Calculated properties

When C interstitial near the interface of SiO2 on the (0001) and (000-1) faces of 4H-SiC, model 3 (C-face (000-1) 4H-SiC/a-SiO2, 0.6 Å into the SiO2 from interface 2, nearest neighbours 1 C + 1 O at charge +2, 1 C + 1 H + 1 O + 1 Si at charge -2) is calculated with HSE06 (remark: one site in one model; includes a wider rearrangement of the stack; the defect moves or rebonds away from this site; this method missed its lab check), the effective Hubbard correlation energy U of the defect at charge 0 is 3.15 eV and the effective Hubbard correlation energy U of the defect at charge -1 is -0.39 eV.
When an O vacancy near the interface of orthorhombic Hf0.5Zr0.5O2(100) on amorphous Al2O3 (4.6 Å into the orthorhombic Hf0.5Zr0.5O2 from interface 2, at a site bonded to 1 Hf + 2 Zr) is calculated with HSE06 (remark: one site in one model; this method missed its lab check), the effective Hubbard correlation energy U of the defect at charge +1 is 0.50 eV, the effective Hubbard correlation energy U of the defect at charge 0 is 1.12 eV and the effective Hubbard correlation energy U of the defect at charge -1 is -0.15 eV.
When a Si monovacancy in the vicinity of the Si0.75Ge0.25(001)/SiO2 interface with Si0.75Ge0.25 biaxially strained to the Si lattice parameter (7.8 angstroms inside the Si0.75Ge0.25 from interface 1, at a site with 1 Ge and 3 Si bonds) is calculated with r²SCAN (remark: one site in one model; the same calculation in HSE06 missed its lab check), the effective Hubbard correlation energy U of the defect at charge +1 is 0.23 eV, the effective Hubbard correlation energy U of the defect at charge 0 is 0.53 eV, the effective Hubbard correlation energy U of the defect at charge -1 is 0.28 eV and the effective Hubbard correlation energy U of the defect at charge -2 is 0.50 eV.
When N-on-O substitution near the SiO2/polar GaN interfaces (amorphous SiO2 on GaN(000-1) (N face), interface no. 2, 6.0 Å from the interface into the SiO2, site with 2 Si nearest neighbours) is calculated with TASK (remark: one site in one model; includes a wider rearrangement of the stack; not converged with the cell's size; the same calculation in HSE06 missed its lab check), the effective Hubbard correlation energy U of the defect at charge +2 is 0.81 eV and the effective Hubbard correlation energy U of the defect at charge +1 is -0.94 eV.
We ran TASK on V_Al near the SiO2/Al0.25Ga0.75N interface on the polar faces of Al0.25Ga0.75N (0.6 Å into the Al0.25Ga0.75N from interface 1, the metal face, (0001), of Al0.25Ga0.75N against SiO2, at a site bonded to 3 N + 1 O) (remark: one site in one model; a broken-symmetry spin state; the same calculation in HSE06 missed its lab check) and found that its effective Hubbard correlation energy U of the defect at charge -1 is 0.83 eV.
We ran TASK on the Fe interstitial near the SiO2/Si(001) interface (model 2) (d = 1.5 Å into Si from interface 1, O-bonded (4) for q = +2, Si-bonded (6) for q = -2) (remark: one site in one model; includes a wider rearrangement of the stack; its rebonding leaves an atom further out short of a bond; the defect moves or rebonds away from this site) and found that its effective Hubbard correlation energy U of the defect at charge -1 is 0.39 eV.
We ran HISS on an O vacancy near the interface of amorphous Al2O3 on monolayer WSe2 (2.1 Å into the amorphous Al2O3 from interface 2, at a site bonded to 3 Al) (remark: one site in one model; not converged with the cell's size; a lower structure may be missing; the same calculation in HSE06 missed its lab check) and found that its effective Hubbard correlation energy U of the defect at charge +1 is -1.02 eV.
When oxygen interstitial (O_i) in amorphous In-Zn oxide with In:Zn = 5:1 (at a site where it relaxes in charge state 0 to a peroxide ion, with O–In bonds of 2.12 and 2.19 Å on one O and 2.18 and 2.42 Å on the other) is calculated with DD-PBE0 (remark: a learned potential made the glass; not checked against measurements, and a related check on crystals missed; a single hole may be bound too weakly; one site in one model), the effective correlation energy U is -1.20 eV.
When oxygen interstitial defect in amorphous In-Ga-Zn oxide of metal composition In:Ga:Zn = 1:3:6 (site where the 0 charge state forms a peroxide anion, one O coordinated to three Zn at 1.92, 1.95 and 2.24 Å, the other to two Zn at 1.98 and 2.10 Å) is calculated with r²SCAN (remark: a learned potential made the glass; not checked against measurements, and a related check on crystals missed; a single hole may be bound too weakly; one site in one model; includes a lasting rearrangement of the glass), the effective correlation energy U is 0.74 eV.
We ran TASK on Ga vacancy (V_Ga) near the heterojunction of pseudomorphic In0.5Ga0.5As with InP(001) (in In0.5Ga0.5As, 5.2 Å from interface 1, bonded to 4 As atoms) (remark: one site in one model; the defect moves or rebonds away from this site; not converged with the cell's size; a broken-symmetry spin state; the same calculation in HSE06 missed its lab check) and found that its effective Hubbard correlation energy U of the defect at charge 0 is -0.66 eV.
We ran HSE06 on Zr-on-Si substitution near the interface between an orthorhombic Hf0.5Zr0.5O2(100) overlayer and amorphous SiO2 (within a-SiO2, 1.5 Å beyond interface 1, first shell of 4 O) (remark: one site in one model; this method missed its lab check) and found that its effective Hubbard correlation energy U of the defect at charge -1 is 0.38 eV.
When N on Si's site near the interface of pseudomorphic Si0.75Ge0.25 on Si(001) (7.9 angstroms inside the Si0.75Ge0.25 from interface 1, at a site with 1 Ge and 3 Si bonds) is calculated with TASK (remark: one site in one model; the same calculation in HSE06 missed its lab check), the effective Hubbard correlation energy U of the defect at charge 0 is 0.65 eV.
We ran HSE06 on interstitial O in amorphous Ga-Zn oxide (Ga:Zn = 2:1) (at a site where it rests at charge 0 as a peroxide ion, with O bonded to Ga at 1.95 Å, Zn at 2.03 Å, Ga at 2.03 Å, and O bonded to Ga at 1.99 Å, Zn at 2.22 Å) (remark: a learned potential made the glass; not checked against measurements, and a related check on crystals missed; a single hole may be bound too weakly; one site in one model; includes a lasting rearrangement of the glass; a lower form of another sort isn't counted) and found that its effective correlation energy U is -1.28 eV.
When a silicon vacancy (V_Si) in the vicinity of the Si(001)-HfO2 interface (0.3 Å into the Si from interface 2, the lower (001) face of Si against HfO2, at a site bonded to 2 O + 2 Si) is calculated with TASK (remark: one site in one model; includes a wider rearrangement of the stack; not converged with the cell's size; the same calculation in HSE06 missed its lab check), the effective Hubbard correlation energy U of the defect at charge -1 is -0.01 eV and the effective Hubbard correlation energy U of the defect at charge -2 is 0.49 eV.
We ran HISS on Ga vacancy (V_Ga) near the heterojunction of pseudomorphic Al0.25Ga0.75N with GaN(0001) (depth 1.6 Å in Al0.25Ga0.75N from interface 1, GaN Ga-face (0001) contacting Al0.25Ga0.75N, bonded to 4 N) (remark: one site in one model; the defect moves or rebonds away from this site; the same calculation in HSE06 missed its lab check) and found that its effective Hubbard correlation energy U of the defect at charge +3 is 0.91 eV.
When O interstitial near the amorphous HfO2/amorphous InGaZnO4 interface (0.8 Å into the amorphous InGaZnO4 from interface 2, bonded to 1 Hf + 1 In + 1 O at charge +1, bonded to 1 Ga + 2 Hf at charge -2) is calculated with r²SCAN (remark: one site in one model; includes a wider rearrangement of the stack; the defect moves or rebonds away from this site; its depth differs with its charge; the same calculation in HSE06 missed its lab check), the effective Hubbard correlation energy U of the defect at charge 0 is 1.83 eV.
When interstitial H near the HfO2/Ge(001) interface (3.9 Å into Ge from interface 1, upper Ge(001)/HfO2 interface, 1 Ge bonds at q = +1, 1 Ge bonds at q = -1) is calculated with r²SCAN (remark: one site in one model; includes a wider rearrangement of the stack; not converged with the cell's size; its depth differs with its charge; the same calculation in HSE06 missed its lab check), the effective Hubbard correlation energy U of the defect at charge 0 is -2.47 eV.
We ran HISS on a Ga vacancy near the interface of Al2O3 on As-terminated In0.5Ga0.5As(001) (5.4 Å into the In0.5Ga0.5As from interface 2, the lower As-terminated (001) face of In0.5Ga0.5As against Al2O3, at a site bonded to 4 As) (remark: one site in one model; the defect moves or rebonds away from this site; includes a wider rearrangement of the stack; not converged with the cell's size; the same calculation in HSE06 missed its lab check) and found that its effective Hubbard correlation energy U of the defect at charge 0 is -0.44 eV.
We ran HISS on a-InGaZnO4 (cooled at 3 K/ps) with interstitial O (at a site where it rests at charge 0 as a peroxide ion, with O bonded to Zn at 2.08 Å, Ga at 2.20 Å, Zn at 2.21 Å, and O bonded to Ga at 1.93 Å, In at 2.20 Å) (remark: a learned potential made the glass; not checked against measurements, and a related check on crystals missed; a single hole may be bound too weakly; one site in one model; includes a lasting rearrangement of the glass) and found that its effective correlation energy U is -0.70 eV.
We ran HSE06 on V_O near the HfO2/GaN(0001) interface (amorphous HfO2 on GaN(000-1) (N face), interface no. 2, 1.5 Å from the interface into the HfO2, site with 3 Hf nearest neighbours) (remark: one site in one model; a nearby site is lower; a lower state of another sort isn't counted; the defect moves or rebonds away from this site; a lower structure may be missing; this method missed its lab check) and found that its effective Hubbard correlation energy U of the defect at charge +1 is 1.92 eV.
We ran HISS on Ga_Hf near the a-HfO2/a-InGaZn4O7 interface (within a-HfO2, 6.0 Å beyond interface 2, first shell of 6 O) (remark: one site in one model; involves a charge at which the stack's own anions bond to each other; not converged with the cell's size; the same calculation in HSE06 missed its lab check) and found that its effective Hubbard correlation energy U of the defect at charge +2 is 0.13 eV.
We ran HSE06 on O_i near the Al2SiO5/GaN(0001) interface (5.4 Å into the GaN from interface 2, the N face, (000-1), of GaN against Al2SiO5, bonded to 4 Ga at charge +2, bonded to 3 Ga at charge -2) (remark: one site in one model; includes a wider rearrangement of the stack; the defect moves or rebonds away from this site; this method missed its lab check) and found that its effective Hubbard correlation energy U of the defect at charge +1 is 0.10 eV and its effective Hubbard correlation energy U of the defect at charge 0 is 2.01 eV.
When oxygen interstitial defect in amorphous In-Ga-Zn oxide of metal composition In:Ga:Zn = 5:1:3 (where the defect of charge 0 is a peroxide species, first O coordinated to Zn at 1.97 Å and In at 2.35 Å, second to In at 2.11 and 2.16 Å) is calculated with DD-PBE0 (remark: a learned potential made the glass; not checked against measurements, and a related check on crystals missed; a single hole may be bound too weakly; one site in one model), the effective correlation energy U is -0.63 eV.
When O interstitial near the amorphous HfO2/amorphous Al2O3 interface (host: amorphous Al2O3, depth from interface 2: 0.3 Å, coordination at charge 0: 2 Al + 1 Hf, at charge -2: 2 Al + 1 Hf) is calculated with HSE06 (remark: one site in one model; includes a wider rearrangement of the stack; the defect moves or rebonds away from this site; not converged with the cell's size; this method missed its lab check), the effective Hubbard correlation energy U of the defect at charge -1 is -1.14 eV.